According to N12, the point defect Cu<sub>Ni</sub> (next to 4 Al and 8 Ni) in ZrNi<sub>6</sub>Al (P4/mmm) (1 in every 24 substituted) has a substitutional energy of 0.09 eV. According to HSE06, the point defect Ag<sub>Ni</sub> in Y<sub>12</sub>Ni<sub>6</sub>Sn (Im-3) (1 in every 12 substituted) has a density of electronic states g(E) within roughly 0.4 eV on either side of the Fermi level of 0.632 states/eV per atom. At the sX-LDA level, the (010) surface of Fr<sub>4</sub>RbBr<sub>5</sub> (Immm) (t<sub>film</sub> = 10.9 Å) shows a calculated VBM–CBM gap of 4.47 eV. At the r²SCAN level, ordered MgAl<sub>1.5</sub>Ga<sub>0.5</sub>O<sub>4</sub> (Cm) shows a volume of 9.6 Å³/atom. According to BEEF-vdW, a neutral Mo-on-Co antisite in Mo6CoPt (P4/mmm) (32-atom cell) has a density of electronic states g(E) within roughly 0.4 eV on either side of the Fermi level of 1.004 states/eV per atom, a DOS spin polarization near E<sub>F</sub> of -6.60 %, a net μ<sub>spin</sub> per cell of 2.612 μ_B and a maximum spin magnetic moment on a single atom of 0.784 μ_B. At the PET-OMat-S (machine-learned potential) level, the (100) surface of β-MoB (Cmcm) (6.3 Å film) shows a surface energy σ of 3.44 J/m^2. At the PBEsol level, Au substituting for Cu in Hf4RhCu (P4/mmm) (1 in 4) shows a density of electronic states g(E) within roughly 0.4 eV on either side of the Fermi level of 0.681 states/eV per atom. At the PBEsol level, orthorhombic BaSrZnP2 (Cmc21) shows an E<sub>f</sub> of -0.95 eV atom⁻¹.